compound, space group, method, bulk modulus B0 [GPa]
Hf2Mn2CSi2, I4/mmm, PET-OMat-S (machine-learned potential), 168